Calculated properties

Hg₆S₃Se₂Te (P4̄m2) | r²SCAN | theoretical density 7.649 g cm⁻³ | average nearest-neighbour interatomic distance 2.621 Å | lattice parameter along the a axis 4.340 Å | cell length c 18.27 Å | average of the 4 shortest interatomic distances from the Hg site 2.653 Å